DFT results

## 4H-SiC, S–F defect pair (S$_{\mathrm{C}}$–F$_{\mathrm{i}}$), 4H polytype, charge 0, spin 1/2, on the hexagonal site of C, about Cs symmetry, nucleus: Si with 4 C at 1.87 to 1.89 Å, 3.12 Å from the atom with the most spin, mean of 2 alike
r2SCAN on HSE06 geometries results
remark: probably depends on the cell's size
∫(ρ↑ − ρ↓) dV over the atom's Voronoi cell: 0.016 electrons

## baddeleyite-type HfO$_{2}$, Al–S defect pair (Al$_{\mathrm{Hf}}$–S$_{\mathrm{O}}$), charge 0, spin 1/2, on the O site with 3 Hf at a mean 2.08 Å, about C1 symmetry, nucleus: Hf with 7 O at 2.08 to 2.24 Å and 1 S at 3.02 Å, 3.02 Å from the atom with the most spin
r2SCAN on HSE06 geometries results
remark: this charge is never the stable one
∫(ρ↑ − ρ↓) dV over the atom's Voronoi cell: -0.007 electrons